{"formula": "Cu2S2Te2V", "sg": "Cmm2", "xc": "HSEsol", "remark": "doubtful: it includes the strain energy of another functional's geometry", "mixing energy relative to Cu2VS4 and Cu2VTe4 in the P-42m structure [meV per atom]": -39.14}